Simulation summary

PET-MAD, anharmonic (SCPH), on a structure that the potential relaxed and DFT didn't run on BeCN2 in Cmc21, orthorhombic, temperature: 300 finished: anharmonicity measure σ^A at 300 K without zero-point motion (SCPH, machine-learned potential) = 0.14
PET-OMAD, anharmonic (SCPH), on a structure that the potential relaxed and DFT didn't run on KIrSe2 in R-3m, rhombohedral, temperature: 300 finished: anharmonicity measure σ^A at 300 K without zero-point motion (SCPH, machine-learned potential) = 0.20